First-principles data

- Pb2TiNbO6 in P4/mmm, -2.25% biaxial strain in the (001) plane: MACE-MPA-0 (machine-learned potential) strain-induced change in total energy 12.81 meV/atom, mean in-plane stress σ<sub>∥</sub> (positive = tensile) -7.205 GPa
- SnSi<sub>5</sub>C<sub>6</sub> in P3m1, #156, uniaxial strain ∥ [11-20]: -3%: SevenNet-l3i5 (machine-learned potential) strain-induced change in total energy 9.990 meV/atom, tension-positive uniaxial stress -9.245 GPa